Simulation summary

| crystal | case | functional | remark | result |
|---|---|---|---|---|
| neutral Re atom interacting with a neutral Tl atom in vacuum | lowest electronic state found, head-on collision, by centre-of-mass energy | scalar-relativistic LDA | not checked against measurements; lacks spin-orbit coupling, which matters here | distance of closest approach (at 1 eV) 2.098 Å; distance of closest approach (at 3 eV) 1.989 Å; distance of closest approach (at 10 eV) 1.792 Å; distance of closest approach (at 30 eV) 1.563 Å; distance of closest approach (at 100 eV) 1.278 Å |
| reaction of the SiGe model cluster GeH(OH)$_2$-SiH$_3$ with HF$_2$⁻ and NH$_4$⁺ in water that breaks the Ge–Si bond | 3 further explicit waters, etchant at 1 mol/L, its parts already together, associative path | PBE0-D3(BJ)/SMD//B3LYP-D4 | this method missed its lab check | Gibbs energy of the reactant complex relative to the separated reactants (25 °C) 10.8 kJ/mol; Gibbs energy of the first intermediate relative to the separated reactants (adduct, 25 °C) 34.2 kJ/mol; Gibbs energy of the second transition state relative to the separated reactants (Ge-Si breaks, 25 °C) 146.9 kJ/mol; Gibbs energy of the second intermediate relative to the separated reactants (with the bond broken and a new group on the center, 25 °C) 132.5 kJ/mol; Gibbs energy of the third transition state relative to the separated reactants (2 H transfers, 25 °C) 131.9 kJ/mol; Gibbs energy of the product complex relative to the separated reactants (25 °C) -10.5 kJ/mol |
| F⁻/NH$_4$⁺ etching of the Ge-H bond of the Ge(SiH$_3$)$_3$-H cluster (model for SiGe) in water | 3 further explicit waters, etchant at 1 mol/L, its parts already together, direct path with no adduct | ωB97M-V/SMD//B3LYP-D4 | this method missed its lab check; ωB97M-V's barriers for Ge and SiGe are far above those from measured etch rates | Gibbs energy barrier at 25 °C (largest rise from the reactants or any minimum reached first) 152.4 kJ/mol; log10 of the Eyring rate per bond in s⁻¹ (25 °C, 1 mol/L of preassociated etchant) -13.9 |
| VOCl$_3$ + HI → VOCl$_2$I + HCl (gas-phase protonolysis) | - | PBE0-D3(BJ)//ωB97X-D3(BJ) | the same calculation in ωB97M-V missed its lab check on transition metals' reaction enthalpies | reaction enthalpy at 298 K -1.7 kJ/mol |
| amorphous In-Ga-Zn oxide (In:Ga:Zn = 1:4:1) | Ga atom (bonded to 4 O; 3.74 Å from the defect) at an O vacancy (charge 0; the missing O was bonded to 1 In, 1 Ga and 1 Zn; nearest metals Ga at 1.5 Å, In at 1.6 Å, Zn at 2.2 Å, Ga at 3.3 Å and Ga at 3.6 Å) | HSE06 on r²SCAN geometries | such values missed their lab check; a learned potential made the glass | quadrupole coupling C_Q of ⁷¹Ga 16.4 MHz |
| 4-atom Ti cluster on the bare AlN(10$\bar{1}$0) surface | lowest form found, unreacted with the surface | rev-vdW-DF2 | the same calculation in r2SCAN+rVV10 missed its lab check; the intact adatom is only metastable; the flat form isn't level | binding energy per atom against isolated adatoms (positive if bound) 0.51 eV; energy to detach one atom as an isolated adatom 0.74 eV |
| intermediate of the gas-phase oxidative addition Rh(EtCp)(CO) + CH4 → RhH(EtCp)(CH3)(CO) | singlet, with both the old and the new bonds | ωB97X-D3(BJ) | - | entropy at 298 K and 1 bar relative to the separated reactants -130.5 J/(mol K); total Hirshfeld charge on the first reactant's atoms -0.03 e |
| gaseous Se(OH)(OiPr) | name: hydroxo(isopropoxo)selenium | binary-encounter-Bethe (BEB) theory on G0W0 levels//ωB97X-D3(BJ) | not checked against measurements | electron-impact ionization rate coefficient (Maxwellian electrons, kT = 2 eV) 4.5e-16 m³/s; electron-impact ionization rate coefficient (Maxwellian electrons, kT = 3 eV) 3.4e-15 m³/s; electron-impact ionization rate coefficient (Maxwellian electrons, kT = 5 eV) 2.1e-14 m³/s; electron-impact ionization rate coefficient (Maxwellian electrons, kT = 10 eV) 1.1e-13 m³/s |
| diffusion of the interstitial N along the coincidence interface of C54 TiSi2(001) with Ti-terminated TiN(111) | matched at 7:19 surface cells, rotated by 4.2°, TiN strained by -3.1% and -3.6%, with a the shortest axis and c the longest | DFT-r2SCAN | this method missed its lab check; an idealized interface; the host has moments that may be an artifact; not relaxed in its magnetic state; the interface was relaxed in a higher electronic state | migration barrier (along [110]) 1.92 eV; migration barrier (in the plane, perpendicular to [110]) 1.92 eV; migration barrier in the easiest direction minus the bulk's 0.99 eV; migration barrier in the easiest direction minus the bulk's, plus the segregation energy -1.39 eV |
| fluorinated monoclinic HfO$_2$($\bar{1}$11) at a coverage of 18.3 F nm⁻² | one impact of a neutral 25 eV Ne atom, incident along the normal, aimed at a point 0.1 Å from the highest Hf atom, on a line that passes 0.54 Å from F 1.8 Å above the top and 0.10 Å from Hf at the top, slab at 0 K, at the moment of the greatest force on the projectile | r²SCAN molecular dynamics | one trajectory, not a mean | force on the projectile 42.7 eV/Å; distance from the projectile to the nearest F atom 1.30 Å; depth of the projectile (below the host's highest atom, negative above it) -2.72 Å; kinetic energy of the projectile 8.51 eV |
| clean GaN(11-20) | neutral Ca atom on Ga's site, 1.14 nm² cell | RPBE//r²SCAN+rVV10 | r2SCAN+rVV10 missed its lab check; includes a rearrangement of the surface | segregation energy from the fifth atomic layer to the top atomic layer (negative if favourable) -2.35 eV |
| 5-layer stack of BN in Ab Bc Cb Bc Cb stacking | sites lettered from the bottom, anions in capitals | rev-vdW-DF2 | not checked against measurements; this method probably binds layers somewhat too strongly | interlayer binding energy (per interface) 21.20 meV/Å² |